DFT results

We ran PET-OMAD-S (machine-learned potential) on a (100) slab of WGeSi (space group I4mm) (6.5-Å-thick slab) and found that its surface energy is 2.5 J/m2.
We ran PBE+D2 on the (110) surface of Heusler LiAg2Sn (space group Fm-3m) (9.3 Å film) (remark: doubtful: it includes the strain energy of another functional's geometry) and found that its surface energy is 1.3 J/m2.
When a (110) slab of chalcopyrite cadmium germanium arsenide (16.8-Å-thick slab) is calculated with PBEsol, the surface energy is 0.6 J/m2.
We ran LDA on a (112̄0) slab of ordered In₀.₂₅Al₀.₇₅P (space group P3m1) (9.9-Å-thick slab) (remark: doubtful: it includes the strain energy of another functional's geometry) and found that its surface energy is 0.9 J/m2.
When a (112̄0) slab of zirconium nitride (space group P6₃/mmc) (11.1-Å-thick slab) is calculated with r2SCAN (remark: doubtful: it includes the strain energy of another functional's geometry), the surface energy is 2.6 J/m2.
When a (110) slab of BiPb (space group P4/mmm) (10.0-Å-thick slab) is calculated with r2SCAN+SOC, the surface energy is 0.3 J/m2.
When the (100) surface of InGa2N3 (space group Cmc21) (14.9 Å film) is calculated with PET-OMAD-S+D3(BJ) (machine-learned potential), the surface energy is 2.1 J/m2.
We ran LDA on a (010) slab of Co₂Rh (space group Immm) (9.0-Å-thick slab) (remark: doubtful: it includes the strain energy of another functional's geometry) and found that its surface energy is 3.0 J/m2.
We ran PBEsol on the (11-20) surface of RbKCl2 (space group R-3m) (6.8 Å film) and found that its surface energy is 0.3 J/m2.
When a (0001) slab of 4H-silver (11.7-Å-thick slab) is calculated with LDA, the surface energy is 1.2 J/m2. Experimentally, Ag (Fm-3m) has a mean surface energy of 1.14 J/m² (crystal-vapor).
We ran PBEsol on a (111) slab of body-centered cubic thallium (5.7-Å-thick slab) (remark: doubtful: it includes the strain energy of another functional's geometry) and found that its surface energy is 0.4 J/m2. As measured, Tl (phase not stated) has a mean surface energy of 0.562 J/m² (525 to 559 K).
We ran PBEsol on a (001) slab of ordered SrHf₀.₅Zr₀.₅O₃ (space group P2₁/c) (11.7-Å-thick slab) (remark: doubtful: it includes the strain energy of another functional's geometry) and found that its surface energy is 1.3 J/m2.
We ran PBE on a (110) slab of RuWTa₂ (space group P4/mmm) (11.2-Å-thick slab) (remark: doubtful: it includes the strain energy of another functional's geometry) and found that its surface energy is 2.8 J/m2.
When a (100) slab of rutile-type zirconia (9.8-Å-thick slab) is calculated with PBEsol (remark: doubtful: it includes the strain energy of another functional's geometry), the surface energy is 1.2 J/m2. In the lab, ZrO2 (monoclinic, P21/c) shows a mean surface energy of 2.9 J/m² (surface enthalpy, hydrated surface, averaged over facets, calorimetry on nanoparticles).
We ran SevenNet-0 (machine-learned potential) on the (11-20) surface of Al2CS (space group R3m) (13.8 Å film) and found that its surface energy is 0.9 J/m2.
When the (10-10) surface of layered hexagonal AlN (space group P63/mmc) (5.7 Å film) is calculated with PBE, the surface energy is 1.8 J/m2.